DFT (r2SCAN) predicts that Ni2Au (P4/nmm, tetragonal) has a density ρ of 13.45 g/cm³, a ΔE vs. competing phases of 80 meV per atom, an atomization energy per atom of 4.16 eV per atom and a N(EF) of 0.70 per eV per atom.

DFT (r2SCAN) gives the (01-11) surface of Co2Rh3 (P-3m1) a vacuum work function of 4.89 eV.

r²SCAN+U predicts that Ti3SiO8 (Pnn2, orthorhombic) has a calculated smallest direct gap of 2.72 eV.

r²SCAN+U predicts that the InCr2W2O3F9(11-20) surface (R32, rhombohedral) (remark: may be polar) has a surface energy per unit area of 1.08 J/m^2.

DFT (r2SCAN) gives Cu2ZnGe2 (P-3m1, trigonal) a heat of formation of 0.18 eV per atom.

DFT (r2SCAN) predicts that Ca4MgPtSi2 (I4/mcm, tetragonal) has a density ρ of 3.87 g/cm³, a ΔE vs. competing phases of 47 meV per atom, an atomization energy per atom of 3.77 eV per atom and a N(EF) of 0.14 per eV per atom.

DFT (r2SCAN) predicts that Mn4GaGe3 (R3, rhombohedral) has a heat of formation of -0.08 eV per atom.

r²SCAN+rVV10 gives Cr2NbN2 (C2/m, monoclinic) a heat of formation of -0.63 eV per atom.